According to HSE06 on r2SCAN geometries, Al-substituted Si3Ge (P-4m2, 6.25% of Ge atoms replaced, dopant density 7.5×10²⁰ cm⁻³) (chemically ordered alloy, periodic neutral impurities, r2SCAN lattice of the undoped host, spin-orbit coupling neglected) (remark: this method missed its lab check) has an optical hole mass with EF shifted rigidly in the undoped host bands to give the same hole count of 0.348 m0 and an unscreened ħω_p (undoped host, rigid bands, same hole concentration) of 1.73 eV.